- reaction RhO(EtCp)* → RhO* + (EtCp)* on Rh(100): rev-vdW-DF2 (remark: further bonds break past the saddle) Rh-C distance in the transition state (breaking bond) 3.73 Å, magnitude of the transition state's imaginary frequency (rigid slab) 8 cm-1, net Bader charge on the adsorbate in the transition state -0.70 e, zero-point correction to the forward barrier 0.02 eV